Computed values

[ωB97M-V//ωB97X-D3(BJ)] the reactant complex of the gas-phase ligand exchange Sn(N(CH3)2)4 + AlH3 → SnH(N(CH3)2)3 + AlH2(N(CH3)2), singlet (remark: not checked against measurements): H(298 K) − ΣH(free reactants, 298 K) = -144.6 kJ/mol
[r2SCAN-D4//ωB97X-D3(BJ)] pre-reactive complex for gas-phase ligand exchange between PtCl2(CO)2 and Al(CH3)3 to form Pt(CH3)Cl(CO)2 and Al(CH3)2Cl, singlet state (remark: not checked against measurements): H(298 K) − ΣH(free reactants, 298 K) = -42.3 kJ/mol
[PBE0-D3(BJ)//ωB97X-D3(BJ)] reactant complex of the gas-phase ligand exchange MoOF4 + SiH3N(CH3)2 → MoO(N(CH3)2)F3 + SiH3F, singlet state (remark: not checked against measurements): H(298 K) − ΣH(free reactants, 298 K) = -74.7 kJ/mol
[PBE0-D3(BJ)//ωB97X-D3(BJ)] reactant complex of the gas-phase reaction CoCp(CO)2 + Si(OH)(NH2)3 → Co(OSi(NH2)3)(CO)2 + CpH, singlet; second reactant: a molecular model of a silanol on nitride; surface modeled: silicon nitride (remark: not checked against measurements): H(298 K) − ΣH(free reactants, 298 K) = -26.0 kJ/mol
[PBE0-D3(BJ)//ωB97X-D3(BJ)] an intermediate of the gas-phase insertion SiH2Cl2 + SiH2 → SiH3SiHCl2, singlet, with both the old and the new bonds, off the path (remark: not checked against measurements): H(298 K) − ΣH(free reactants, 298 K) = -102.4 kJ/mol
[r2SCAN-D4//ωB97X-D3(BJ)] complex formed between HfCl4 and SiH3 prior to the gas-phase abstraction yielding HfCl3 and SiH3Cl, spin doublet (remark: not checked against measurements; strong spin-orbit coupling is left out): H(298 K) − ΣH(free reactants, 298 K) = -23.2 kJ/mol
[ωB97M-V//ωB97X-D3(BJ)] post-reactive complex in the gas-phase reaction of PtCl2(CO)2 with HCOOH to give Pt(HCOO)Cl(CO)2 and HCl, singlet state (remark: not checked against measurements): H(298 K) − ΣH(free reactants, 298 K) = 12.2 kJ/mol
[ωB97M-V//ωB97X-D3(BJ)] intermediate of the gas-phase ligand exchange RuCp2 + Al(CH3)3 → Ru(CH3)Cp + Al(CH3)2Cp, 2S+1 = 1, both reactant-side and product-side bonds present (remark: not checked against measurements): H(298 K) − ΣH(free reactants, 298 K) = 130.8 kJ/mol
[ωB97M-V//ωB97X-D3(BJ)] reactant complex of the gas-phase reaction Hf(CH3)2Cp2 + HOSiH2OSiH2OH → Hf(OSiH2OSiH2OH)(CH3)Cp2 + CH4, singlet; path: proton relay through the neighboring OH; second reactant: a molecular model of a pair of neighbouring silanols; surface modeled: silica (remark: not checked against measurements): H(298 K) − ΣH(free reactants, 298 K) = -28.7 kJ/mol
[PBE0-D3(BJ)//ωB97X-D3(BJ)] reactant complex of the gas-phase insertion WH2Cp2 + SiCl2 → WH(SiHCl2)Cp2, singlet state (remark: not checked against measurements): H(298 K) − ΣH(free reactants, 298 K) = -81.5 kJ/mol
[PW6B95-D3(BJ)//ωB97X-D3(BJ)] pre-reactive complex for gas-phase ligand exchange between Ga(CH3)3 and Al(CH3)2Cl to form Ga(CH3)2Cl and Al(CH3)3, singlet state (remark: not checked against measurements): H(298 K) − ΣH(free reactants, 298 K) = -61.5 kJ/mol
[ωB97M-V//ωB97X-D3(BJ)] reactant complex (RC) of the oxidative addition RhCl(CO)(g) + SiH2Cl2(g) → RhH(SiHCl2)Cl(CO)(g), triplet state (remark: not checked against measurements): H(298 K) − ΣH(free reactants, 298 K) = -43.7 kJ/mol
[ωB97M-V//ωB97X-D3(BJ)] reactant complex (RC) of the oxidative addition Pt(CH3)2(g) + SiH2Cl2(g) → Pt(SiH2Cl)(CH3)2Cl(g), singlet state (remark: not checked against measurements): H(298 K) − ΣH(free reactants, 298 K) = -94.2 kJ/mol
[r2SCAN-D4//ωB97X-D3(BJ)] complex of MoHI3 with AlH2I formed when MoI4 and AlH3 exchange ligands in the gas phase, triplet state (remark: not checked against measurements): H(298 K) − ΣH(free reactants, 298 K) = -127.6 kJ/mol
[PBE0-D3(BJ)//ωB97X-D3(BJ)] product complex of the gas-phase reaction RuCp2 + SiH(NH2)3 → RuHCp + Si(NH2)3(cyclo[CHCHCHCHCH]), singlet; second reactant: a molecular model of a hydride on nitride; surface modeled: silicon nitride (remark: not checked against measurements): H(298 K) − ΣH(free reactants, 298 K) = 72.1 kJ/mol
[ωB97M-V//ωB97X-D3(BJ)] entrance-channel complex of the gas-phase Al(CH3)2Cl + N2H4 → Al(NH2NH)(CH3)2 + HCl protolysis, singlet state (remark: not checked against measurements): H(298 K) − ΣH(free reactants, 298 K) = -121.5 kJ/mol
[PBE0-D3(BJ)//ωB97X-D3(BJ)] an intermediate of the gas-phase protolysis TaBr5 + N2H4 → Ta(NH2NH)Br4 + HBr, singlet, whose only reacting bonds are the old H-N and the new Ta-N (remark: not checked against measurements): H(298 K) − ΣH(free reactants, 298 K) = -53.1 kJ/mol
[PW6B95-D3(BJ)//ωB97X-D3(BJ)] reactant complex of the gas-phase ligand exchange WH2Cp2 + Al(CH3)3 → WH(CH3)Cp2 + AlH(CH3)2, singlet state (remark: not checked against measurements): H(298 K) − ΣH(free reactants, 298 K) = -79.5 kJ/mol
[PBE0-D3(BJ)//ωB97X-D3(BJ)] entrance-channel complex of the gas-phase TaBr5 + CH3OH → Ta(CH3O)Br4 + HBr protolysis, singlet state (remark: not checked against measurements): H(298 K) − ΣH(free reactants, 298 K) = -78.2 kJ/mol
[r2SCAN-D4//ωB97X-D3(BJ)] the reactant complex of the gas-phase ligand exchange RuF5 + SiH2Cl2 → RuClF4 + SiH2ClF, quartet (remark: not checked against measurements): H(298 K) − ΣH(free reactants, 298 K) = -88.1 kJ/mol
[PW6B95-D3(BJ)//ωB97X-D3(BJ)] the reactant complex of the gas-phase ligand exchange Rh(CH2CHCH2)3 + Al(CH3)3 → Rh(CH2CHCH2)2(CH3) + Al(CH2CHCH2)(CH3)2, singlet (remark: not checked against measurements): H(298 K) − ΣH(free reactants, 298 K) = -46.9 kJ/mol
[PBE0-D3(BJ)//ωB97X-D3(BJ)] pre-reactive complex for gas-phase ligand exchange between Nb(CH3)3Cl2 and BH3 to form NbH(CH3)3Cl and BH2Cl, singlet state (remark: not checked against measurements): H(298 K) − ΣH(free reactants, 298 K) = -151.4 kJ/mol
[PBE0-D3(BJ)//ωB97X-D3(BJ)] reactant complex of the gas-phase abstraction Al(CH3CH(CH3)O)(CH3)2 + CH3 → Al(CH3CH(CH2)O)(CH3)2 + CH4, spin doublet (remark: not checked against measurements): H(298 K) − ΣH(free reactants, 298 K) = -27.5 kJ/mol
[ωB97M-V//ωB97X-D3(BJ)] the reactant complex of the gas-phase ligand exchange Rh(C2H4)2(acac) + Al(CH3)3 → Rh(C2H4)2(CH3) + Al(acac)(CH3)2, singlet; acac: acetylacetonate (remark: not checked against measurements): H(298 K) − ΣH(free reactants, 298 K) = -70.0 kJ/mol
[ωB97M-V//ωB97X-D3(BJ)] the reactant complex of the gas-phase insertion Pt(CH3)2(cod) + SiCl2 → Pt(SiCl2CH3)(CH3)(cod), singlet; cod: 1,5-cyclooctadiene (remark: not checked against measurements): H(298 K) − ΣH(free reactants, 298 K) = -55.1 kJ/mol
[r2SCAN-D4//ωB97X-D3(BJ)] entrance-channel complex of the gas-phase RhCl(CO)2 + CH3OH → Rh(CH3O)(CO)2 + HCl protolysis, singlet state (remark: not checked against measurements): H(298 K) − ΣH(free reactants, 298 K) = -120.3 kJ/mol
[PW6B95-D3(BJ)//ωB97X-D3(BJ)] reactant complex of the gas-phase reaction CoCp(CO) + B(OH)(OSiH3)2 → CoH(OB(OSiH3)2)Cp(CO), triplet; second reactant: a molecular model of boron's hydroxyl; surface modeled: silica (remark: not checked against measurements): H(298 K) − ΣH(free reactants, 298 K) = -42.8 kJ/mol
[PW6B95-D3(BJ)//ωB97X-D3(BJ)] product-side complex on the gas-phase pathway from SiCl3(CH2CH2CH3) + Si(OCH3)(OSiH3)3 to SiCl2(OCH3)(CH2CH2CH3) + SiCl(OSiH3)3, singlet; second reactant: a molecular model of a methoxy group; surface modeled: silica (remark: not checked against measurements): H(298 K) − ΣH(free reactants, 298 K) = -41.5 kJ/mol
[PBE0-D3(BJ)//ωB97X-D3(BJ)] entrance-channel complex for gas-phase formation of GeH3SiH3 from SiH4 and GeH2 by insertion, singlet state (remark: not checked against measurements): H(298 K) − ΣH(free reactants, 298 K) = -46.5 kJ/mol
[r2SCAN-D4//ωB97X-D3(BJ)] MoO2Cl2···C6H5OH reactant complex on the gas-phase reaction path to MoO(OC6H5)(OH)Cl2, singlet; second reactant: a molecular model of a phenolic hydroxyl; surface modeled: an oxidised carbon mask, or a resist (remark: not checked against measurements): H(298 K) − ΣH(free reactants, 298 K) = -28.7 kJ/mol
[ωB97M-V//ωB97X-D3(BJ)] reaction intermediate of SiH3N(CH3)2(g) + SiHCl3(g) → SiH3SiCl3(g) + HN(CH3)2(g), total spin 0, its only reacting bonds being the reactant-side Si-N and the product-side H-N (remark: not checked against measurements): H(298 K) − ΣH(free reactants, 298 K) = 74.4 kJ/mol
[ωB97M-V//ωB97X-D3(BJ)] an intermediate of the gas-phase ligand exchange Ru(dmpd)2 + Al(CH3)3 → Ru(dmpd)(CH3) + Al(dmpd)(CH3)2, singlet, with both the old and the new bonds; dmpd: 2,4-dimethylpentadienyl (remark: not checked against measurements): H(298 K) − ΣH(free reactants, 298 K) = -28.7 kJ/mol